{"compound": "tetragonal Ti₂ZrVGe₂", "space_group": "No. 115", "system": "-1.5% equibiaxial strain in (001), other strain components zero", "method": "LDA", "D(E) averaged from about 0.2 eV below to about 0.2 eV above EF [states/eV per atom]": 0.810}
{"compound": "monoclinic K₂Tl₃InCl₆", "space_group": "No. 5", "method": "DD-RSH-CAM+SOC", "calculated lowest direct band-gap energy E_dir [eV]": 4.287}